DFT results

According to r2SCAN meta-GGA, vacancy-mediated migration of Mg in niobium disilicide (NbSi2) in P6_222, #180 (substituting for Si, as a complex with a vacant Si site) has a QTAIM (Bader) net atomic charge of Mg at the saddle point of 1.55 e, a Mg magnetic moment at the saddle point of 0 Bohr magnetons, a saddle-point relaxation volume of 6.7 Å3, a d_min(Mg-Si) at the TS of 2.58 angstrom and a d_min(Mg-Nb) at the TS of 2.72 angstrom. According to r2SCAN meta-GGA, the complex formed by Sc on the Hf site and Mg on the Hf site in ordered Hf0.5Zr0.5O2 in Pc, #7 (polar orthorhombic phase, Hf and Zr in alternate (001) planes, charge -1, atom: Mg with 7 O at 1.98 to 2.39 Å, part of the defect) has a ground-state partial charge on magnesium from Bader analysis of 1.70 e. According to r2SCAN meta-GGA, the complex formed by Sc on the Mg site and N on the O site in magnesium oxide (MgO) in Fm-3m, #225 (charge 0, atom: Mg with 1 N at 2.10 Å and 5 O at 2.12 to 2.13 Å, 2.1 Å from the defect) has a ground-state partial charge on magnesium from Bader analysis of 1.66 e and a Mg Bader charge variation ΔQ with respect to the perfect lattice of -0.01 e. According to r2SCAN meta-GGA, an extra Mg atom in amorphous SiOCN with 11% H (charge 0, mean over cells' lowest sites) (remark: the glass is a bond-switching model) has a Bader charge of Mg of 1.71 e and a net magnetic moment (spin) of 0.0 Bohr magnetons.